Calculated properties

Formula; Space group; Theory; Result
Ti3Sb; I4/mcm; r2SCAN; "principal component of the electric field gradient at the antimony site -12.7 ×10²¹ V/m²; electric field gradient asymmetry η at the antimony nucleus 0.88; Sb quadrupolar coupling constant C_Q (absolute value) 166 MHz; highest ν_NQR(Sb) 44.8 MHz"
double perovskite NaNd2IrO6; -; r2SCAN; "principal component of the electric field gradient at the sodium site 1.04 ×10²¹ V/m²; electric field gradient asymmetry η at the sodium nucleus 0.48; Na quadrupolar coupling constant C_Q (absolute value) 2.62 MHz; highest ν_NQR(Na) 1.36 MHz"
Fr2KScBr6; Fm-3m; r2SCAN+rVV10; "principal component of the electric field gradient at the francium site 0.00 ×10²¹ V/m²; principal component of the electric field gradient at the potassium site 0.00 ×10²¹ V/m²; principal component of the electric field gradient at the scandium site 0.00 ×10²¹ V/m²; principal component of the electric field gradient at the bromine site 10.5 ×10²¹ V/m²; electric field gradient asymmetry η at the bromine nucleus 0.00; Br quadrupolar coupling constant C_Q (absolute value) 78.5 MHz"
Na3AsSO3·7H2O; P21; r2SCAN; "principal component of the electric field gradient at the arsenic site 1.92 ×10²¹ V/m²; electric field gradient asymmetry η at the arsenic nucleus 0.19; As quadrupolar coupling constant C_Q (absolute value) 14.4 MHz; highest ν_NQR(As) 7.25 MHz; principal component of the electric field gradient at the sulfur site 20.9 ×10²¹ V/m²; electric field gradient asymmetry η at the sulfur nucleus 0.02"